α-lead(II) oxide, (110) in-plane biaxial strain of +1.5% by optB88-vdW → energy difference ΔE with respect to the unstrained lattice 1.869 meV per atom, average in-plane stress (σxx + σyy)/2 (tensile > 0) 1.189 GPa
Al₄P₃Sb (R3m, no. 160), uniaxial [0001] strain of -1.2% by DFT (r2SCAN) → energy difference ΔE with respect to the unstrained lattice 1.495 meV per atom, applied uniaxial stress (σ > 0 for tension) -1.765 GPa
davemaoite (calcium metasilicate) (Pm3̄m, no. 221), (110) in-plane biaxial strain of +4.5%, no out-of-plane cell relaxation by optPBE-vdW → energy difference ΔE with respect to the unstrained lattice 57.08 meV per atom, average in-plane stress (σxx + σyy)/2 (tensile > 0) 19.84 GPa
2H-silicon carbide, -4.5% uniaxial deformation along [0001], cell otherwise fixed by Vashishta (force field) → energy difference ΔE with respect to the unstrained lattice 24.09 meV per atom, applied uniaxial stress (σ > 0 for tension) -15.85 GPa